Computed values

tetragonal Co2 Mn1 Ni4 Pd1 (P-4m2, tetragonal) / SevenNet-l3i5 (machine-learned potential) / formation enthalpy: 0.02 eV per atom
HfNbS4 (P2/m) / HSE06+D3(BJ) / formation enthalpy: -1.49 eV per atom